Simulation summary

With PBEsol, we obtain for Pd3Al2Sn3 (space group R-3m) (remark: without LO-TO splitting) a highest zone-center phonon of 365 cm⁻¹. With PBEsol+U+SOC, we obtain for terbium platinum antimonide (TbPtSb) (space group F-43m, no. 216) a magnetic moment of 1.98 μB per atom. Calculations on Mg3Cd2S2Te3 (space group Cm, no. 8) with r²SCAN yield an electron effective mass of 0.20 electron masses. With PBEsol, we obtain for AuInSn4 (space group I-4m2) a density of states within about 0.2 eV of the Fermi level of 0.545 states/eV per atom. Calculations on gold thallium iodide (AuTlI4) (space group C2/m, no. 12) (at 0.5 GPa) with r²SCAN yield an onset of strong absorption (10 per μm) of 1.264 eV, a reflectance at 589 nm of 23.68 %, a refractive index at 589 nm of 1.959, an extinction coefficient at 589 nm of 1.230, a refractive index at 193 nm of 1.514 and an extinction coefficient at 193 nm of 1.450. With PET-OMat-S (machine-learned potential), we obtain for intermetallic Ru3PtAl4 (space group R-3m, no. 166) a shear modulus (Hill average) of 112.2 GPa, a Young's modulus (Hill average) of 282.6 GPa, an elastic constant C11 of 348.1 GPa, an elastic constant C12 of 122.3 GPa, an elastic constant C13 of 119.6 GPa and an elastic constant C33 of 348.6 GPa. Calculations on FePSe (space group P21/c) (-0.75% uniaxial strain along [001]) with SevenNet-0 (machine-learned potential) yield a volume of 14.4 Å³ per atom. Calculations on hafnium molybdenum zirconium nitride (HfMoZr4N6) (space group Pm, no. 6) (+2.4% uniaxial strain along [001], other dimensions held) with HSE06 yield a density of states within about 0.4 eV of the Fermi level of 0.252 states/eV per atom. With HLE17, we obtain for iron indium nitride (Fe6In2N) (space group P4/mmm, no. 123) a calculated band gap of 0.00 eV. With MACE-MPA-0 (machine-learned potential), we obtain for In4BNP4 (space group R3m) an elastic constant C44 of 22.02 GPa, a Poisson's ratio (Hill average) of 0.348, a Vickers hardness (empirical estimate) of 3.922 GPa, a longitudinal speed of sound in a polycrystal of 4.835 km/s, a transverse speed of sound in a polycrystal of 2.337 km/s and an elastic Debye temperature of 282.4 K. Calculations on strontium barium arsenide (SrBaAs) (space group I4/mmm, no. 139) with r²SCAN yield a density of 4.787 g/cm³, a mean distance to the nearest neighbour of 3.220 Å, a lattice constant a of 4.871 Å, a lattice constant c of 17.53 Å and a mean distance from the As site to its 9 nearest neighbours of 3.445 Å. Calculations on intermetallic V7Ir (space group Im-3m, no. 229) with PBEsol yield a Poisson's ratio (Hill average) of 0.387, a longitudinal speed of sound in a polycrystal of 5.881 km/s, a transverse speed of sound in a polycrystal of 2.523 km/s and an elastic Debye temperature of 361.4 K.